First-principles data

Formula  Symmetry  System  Method  Remark  Zn 2p core-level shift (CLS) referenced to the ideal bulk crystal [eV]
InGaZnO$_4$  P2/m  tin-vacancy pair (Sn$_{\mathrm{Ga}}$–Va$_{\mathrm{Ga}}$), Ga and Zn ordered in rows, charge -2, atom: Zn with 5 O at 1.97 to 2.08 Å, 3.1 Å from the defect  HSE06 ΔSCF on r2SCAN geometries  such values missed their lab check, which had only other elements  -1.10